Computed values

We ran r²SCAN on HSE06 geometries on H(i) in cubic Y2O3 [#206] (charge 0, spin 1/2, about C3 symmetry, nucleus: H with 6 O at 2.43 to 2.51 Å and 4 Y at 2.44 to 2.48 Å, part of the defect and with the most spin) (remark: this charge is never the stable one) and found that its isotropic component of the ¹H hyperfine tensor is 1104 MHz, its electron–nuclear dipolar coupling A_dip of ¹H (A∥ = A_iso + 2A_dip) is 0.85 MHz and its integrated spin magnetization in the atom's Voronoi volume is 0.584 electrons.